Simulation summary

single P adatom on the Ag(111) surface
functional: r2SCAN+rVV10
closest Ag separation at the diffusion saddle point (lowest-barrier hop): 2.37 Å
vertical distance above the clean surface's outermost atom at the saddle of the minimum-barrier hop: 1.66 Å
net atomic charge from Bader analysis at the saddle of the easiest hop: -0.30 e
unsigned Hirshfeld spin moment of the adatom in the transition state for the easiest hop: 0.00 Bohr magnetons

one W atom adsorbed on two Ag monolayers grown pseudomorphically on Pt(111)
functional: PBEsol
remark: the added element's arrangement is assumed
closest Ag separation at the diffusion saddle point (lowest-barrier hop): 2.65 Å
vertical distance above the clean surface's outermost atom at the saddle of the minimum-barrier hop: 2.07 Å
net atomic charge from Bader analysis at the saddle of the easiest hop: 0.34 e
unsigned Hirshfeld spin moment of the adatom in the transition state for the easiest hop: 3.89 Bohr magnetons